Au$_{2}$Mg$_{3}$Sc (#26)
functional: r2SCAN
plasma frequency ω$_{p}$: 3.74 eV
rms band velocity at the Fermi level: 4.50 ×10⁵ m/s
ρ$_{0λ}$ product: 16.9 ×10⁻¹⁶ Ω m²
minimum plasma energy ħω_p: 2.94 eV
maximum plasma frequency: 4.46 eV
ρλ along the most favorable axis: 12.2 ×10⁻¹⁶ Ω m²

ZnNaRbTe$_{2}$ (#15)
functional: r²SCAN+rVV10 shifted to the HSE06 gap
calculated absorption edge offset above E$_{g}$: 0.07 eV
threshold energy for direct absorption of 10 per micrometer: 3.34 eV
α$_{dir}$(589 nm): 0.00 per μm
ideal solar conversion efficiency of a 0.5 micron thick PV cell without phonon-assisted absorption: 7.0 %